[r2SCAN+rVV10] Y,Ce-codoped m-Hf0.5Zr0.5O2 (P21/c), 6.25% Y and 3.12% Ce per cation site, compensating V_O on 1.56% of O sites, fully relaxed Zr15Hf14Y2CeO63 supercell, one special quasi-random structure: effective number of nearest neighbors of Ce = 6.3, mean interatomic distance from Ce to its bonded neighbors = 2.255 Å, effective number of nearest neighbors of O = 3.4, mean interatomic distance from O to its bonded neighbors = 2.141 Å
[r2SCAN+rVV10] cerium-doped tetragonal-phase HfO2 (P42/nmc), doping level 25% of cation sites, fully relaxed Hf24Ce8O64 supercell, one special quasi-random structure (remark: the tetragonal cell is distorted, and is tetragonal only on average): effective number of nearest neighbors of Ce = 7.6, mean interatomic distance from Ce to its bonded neighbors = 2.311 Å, effective number of nearest neighbors of Hf = 6.4, mean interatomic distance from Hf to its bonded neighbors = 2.134 Å, effective number of nearest neighbors of O = 3.3, mean interatomic distance from O to its bonded neighbors = 2.171 Å
[r2SCAN+rVV10] polar orthorhombic (Pca21) ZrO2 with Ce on 12.5% of the cation sites, (001) film at -2% biaxial strain, one quasi-random Zr28Ce4O64 cell: effective number of nearest neighbors of Ce = 6.8, mean interatomic distance from Ce to its bonded neighbors = 2.259 Å, effective number of nearest neighbors of Zr = 6.8, mean interatomic distance from Zr to its bonded neighbors = 2.135 Å, effective number of nearest neighbors of O = 3.4, mean interatomic distance from O to its bonded neighbors = 2.145 Å
[r2SCAN+rVV10] m-phase Hf0.5Zr0.5O2 (P21/c) with a cerium content of 12.5% of all cations, lattice-matched to the polar phase's (001) plane under -2% biaxial strain, own minimum-energy orientation, cation disorder from a single Hf14Zr14Ce4O64 SQS (remark: the monoclinic phase is strongly distorted): effective number of nearest neighbors of Ce = 6.5, mean interatomic distance from Ce to its bonded neighbors = 2.245 Å, effective number of nearest neighbors of Hf = 6.6, mean interatomic distance from Hf to its bonded neighbors = 2.115 Å, effective number of nearest neighbors of Zr = 6.6, mean interatomic distance from Zr to its bonded neighbors = 2.129 Å
[r2SCAN+rVV10] 12.5 cat.% Gd + 6.25 cat.% Ce co-doped tetragonal Hf0.5Zr0.5O2 (P42/nmc) with compensating O vacancies on 3.12% of O sites, fully relaxed Hf13Zr13Gd4Ce2O62 supercell, one special quasi-random structure (remark: the tetragonal cell is distorted, and is tetragonal only on average; nearer to cubic than to tetragonal): effective number of nearest neighbors of Ce = 7.1, mean interatomic distance from Ce to its bonded neighbors = 2.298 Å, effective number of nearest neighbors of O = 3.5, mean interatomic distance from O to its bonded neighbors = 2.176 Å
[r2SCAN+rVV10] monoclinic (P21/c) HfO2 with Ce on 12.5% of the cation sites, stress-free, one quasi-random Hf28Ce4O64 cell: effective number of nearest neighbors of Ce = 6.7, mean interatomic distance from Ce to its bonded neighbors = 2.252 Å, effective number of nearest neighbors of Hf = 6.7, mean interatomic distance from Hf to its bonded neighbors = 2.132 Å, effective number of nearest neighbors of O = 3.4, mean interatomic distance from O to its bonded neighbors = 2.144 Å
[r2SCAN+rVV10] cerium-doped tetragonal-phase HfO2 (P42/nmc), doping level 6.25% of cation sites, lattice-matched to the polar phase's (111) plane under -3% biaxial strain, own minimum-energy orientation, cation disorder from a single Hf30Ce2O64 SQS (remark: the tetragonal cell is distorted, and is tetragonal only on average): effective number of nearest neighbors of Ce = 6.9, mean interatomic distance from Ce to its bonded neighbors = 2.279 Å, effective number of nearest neighbors of Hf = 6.4, mean interatomic distance from Hf to its bonded neighbors = 2.124 Å, effective number of nearest neighbors of O = 3.3, mean interatomic distance from O to its bonded neighbors = 2.133 Å
[r2SCAN+rVV10] monoclinic (P21/c) ZrO2 with Ce on 6.25% of the cation sites, clamped to the polar phase's (111) plane at -3% biaxial strain, in its own lowest orientation, one quasi-random Zr30Ce2O64 cell: effective number of nearest neighbors of Ce = 6.5, mean interatomic distance from Ce to its bonded neighbors = 2.239 Å, effective number of nearest neighbors of Zr = 6.6, mean interatomic distance from Zr to its bonded neighbors = 2.128 Å, effective number of nearest neighbors of O = 3.3, mean interatomic distance from O to its bonded neighbors = 2.133 Å